Formula & System & Functional & Remark & Result \\
\hline
N on O's site near the interface of amorphous Al2O3 on amorphous InGaZnO4 & 2.7 Å into the amorphous InGaZnO4 from interface 2 & r2SCAN & one site in one model; the glass itself may hold the carrier; the defect moves or rebonds away from this site; an unsure charge correction; the same calculation in HSE06 missed its lab check & defect level (+5/+4) above E$_V$ of a-InGaZnO$_4$ 0.49 eV \\
near-interfacial O_i defect in an a-HfO$_2$/a-InGaZnO$_4$ stack & depth 3.8 Å in amorphous HfO$_2$ measured from interface 1, 3 Hf bonds in the +2 charge state, 1 Ga + 2 Hf + 1 In bonds in the -2 charge state & HISS & one site in one model; one charge is only metastable; the defect moves or rebonds away from this site; the same calculation in HSE06 missed its lab check & defect level (0/-1) above E$_V$ of a-InGaZnO$_4$ 3.58 eV \\
near-interfacial V_O with a neighboring 2 O → 2 N substitution in the a-SiO$_2$/a-InGaZnO$_4$ stack (model 2) & a-InGaZnO$_4$ side of interface 1, d = 3.2 Å & HSE06 & one site in one model; a metastable level; the glass itself may hold the carrier; involves a charge at which two N have bonded as N2 or its anion; a nearby site is lower; a lower state of another sort isn't counted; the defect moves or rebonds away from this site; includes a wider rearrangement of the stack; an unsure charge correction; this method missed its lab check & defect level (+5/+4) above E$_V$ of a-InGaZnO$_4$ 2.27 eV \\